[HSE06] Cu2HgSnTe4 (I-42m), Cl substituting for Te, 1 in 16: energy of substitution = 0.16 eV
[r2SCAN+SOC] BaPt₄In₆ (P-6m2), Ga-on-In substitution (12-fold site), sublattice concentration 1/18 (remark: doubtful: it includes the strain energy of another functional's geometry): energy of substitution = 0.11 eV